Computed values

Calculations on the Zr-Pt-Zn compound ZrPtZn (P-62m) with r2SCAN+D3(BJ)-ATM yield a N(E) within ~0.4 eV of E_F of 0.591 states/eV per atom.

With GGA-PBEsol, we obtain for the (100) surface of LaRhSn2 (Cmcm) (6.8 Å film) a specific surface energy of 1.16 J/m^2.

With GGA-PBEsol, we obtain for the (110) face of Sc-Hf-Ir compound ScHfIr2 (P4/mmm) (8.8 Å thin film) a theoretical band gap of 0.00 eV.

Calculations on Mg12La6Zn6AsP17 (P31m) with HSE yield a theoretical maximum bandgap in the neighbourhood of the Fermi energy of 1.130 eV and a theoretical gap between the highest occupied and lowest unoccupied levels of 1.130 eV.